Calculated properties

DFT (r2SCAN) run on Ga dangling bond backed by two As atoms and one O atom near the Al2O3 interface with the cation-terminated (001) face of In0.5Ga0.5As, 0.5 Å into the In0.5Ga0.5As from interface 1, the upper cation-terminated (001) face of In0.5Ga0.5As against Al2O3, total charge +1, reaction: Ga-H → bare Ga + H in a nearby bond (remark: one path at one site in one model; the bonds that change differ from those named; a higher saddle may be missing; not checked against measurements) finished: activation energy for the reverse reaction, Ea,r = 0.95 eV
rev-vdW-DF2//r²SCAN+rVV10 run on amorphous SiO2 surface with an OH density of 4.1 nm⁻², reaction O-SiH2(NHtBu)* + H2O → O-SiH2(OH)* + tBuNH2 (co-reactant's ligand exchange; following O-H* + SiH2(NHtBu)2 → O-SiH2(NHtBu)* + tBuNH2; the grafted Si is bonded to one O of the surface), 1.45 nm² cell (remark: r2SCAN+rVV10 missed its lab check on barriers; a higher saddle may lie on the way; one patch of a glass that a learned potential made; the by-product is still bonded) finished: reverse activation barrier measured from the adsorbed final state = 0.12 eV
HISS run on an O vacancy near the interface of Si4O5N2 on Si(001), 0.3 Å into the amorphous Si4O5N2 from interface 1, total charge 0, reaction: Si-Si + NH3 → Si-NH2 + H-Si (remark: one path at one site in one model; an end point may not be fully relaxed; more than one step, with one saddle converged; not checked against measurements) finished: activation energy for the reverse reaction, Ea,r = 3.19 eV
r²SCAN+rVV10 run on near-interface O vacancy in SiO2/4H-SiC(11-20), 0.0 Å into the amorphous SiO2 from interface 1, total charge 0, reaction: Si-Si + H2 → Si-H + H-Si (remark: one path at one site in one model; may include a change elsewhere in the stack; not checked against measurements) finished: activation energy for the reverse reaction, Ea,r = 1.78 eV
r²SCAN+rVV10 run on bare Si(001)-2×1 surface, reaction BH3(g) → BH2* + H* (dissociative adsorption; BH2 goes to the Ge atom and H to the Si atom) at the two atoms of one dimer (bare Si and bare Ge), 2.36 nm² cell (remark: this method missed its lab check on barriers; other bonds change too) finished: backward reaction barrier = 0.18 eV
hybrid DFT (HSE06) run on vacant O site near the boundary between non-crystalline HfO2 and non-crystalline In3GaZn2O8, 1.2 Å into the amorphous In3GaZn2O8 from interface 1, total charge +2, reaction: H in the O vacancy + H on a nearby anion → the vacancy + H2 (remark: one path at one site in one model; the H2 is bound to the site; the end is hardly a minimum; not checked against measurements) finished: activation energy for the reverse reaction, Ea,r = 0.03 eV, energy of the final state relative to the initial state = 2.54 eV
r²SCAN+rVV10 run on vacant O site near the boundary between non-crystalline HfO2 and non-crystalline InGa3Zn2O8, 0.2 Å into the amorphous HfO2 from interface 1, total charge 0, reaction: the O vacancy + H2 → 2 H on its cations (remark: one path at one site in one model; the products have a lower arrangement; not checked against measurements) finished: activation energy for the reverse reaction, Ea,r = 0.86 eV
RPBE//r²SCAN+rVV10 run on bare Ru(0001), reaction WCl5 → WCl4* + Cl* (dissociative adsorption), 1.01 nm² cell (remark: r2SCAN+rVV10 missed its lab check on barriers; other bonds change too) finished: backward reaction barrier = 0.74 eV
r²SCAN+rVV10 run on hydroxylated (001) surface of monoclinic HfO2, bearing 7.6 bridging OH groups per square nanometre, reaction O-H* + TaCl5 → O-TaCl4* + HCl (first ligand exchange), 1.06 nm² cell (remark: this method missed its lab check on barriers; a lower path may exist; other bonds change too) finished: reverse activation barrier measured from the adsorbed final state = 0.78 eV
ωB97M-V//r²SCAN+rVV10 run on H-terminated AlN(0001)-(2×2) with N adatoms, reaction SiH4(g) + H* → SiH3* + H2(g) (exchange with a surface group; the molecule's H atom bonds to the surface group's H atom, and the rest of the molecule stays on the surface) at a surface N adatom, 1.00 nm² cell (remark: not checked against measurements; the product isn't quite the equation's) finished: reverse activation barrier measured from the adsorbed final state = 0.19 eV
r²SCAN+rVV10 run on O₂Si-back-bonded Si dangling bond near the SiO2/Si(001) interface of model 2, 0.9 Å into the amorphous SiO2 from interface 1, total charge 0, reaction: Si-H + H2O → Si-OH + H2 (remark: one path at one site in one model; the products have a lower arrangement; not checked against measurements) finished: activation energy for the reverse reaction, Ea,r = 1.42 eV, energy of the final state relative to the initial state = 0.03 eV
hybrid DFT (HSE06) run on O vacancy near the monoclinic-HfO2(001)/amorphous-SiO2 interface, 6.0 Å into the amorphous SiO2 from interface 1, total charge 0, reaction: Si-Si + H2 → Si-H + H-Si (remark: one path at one site in one model; an end point may not be fully relaxed; not checked against measurements) finished: activation energy for the reverse reaction, Ea,r = 2.50 eV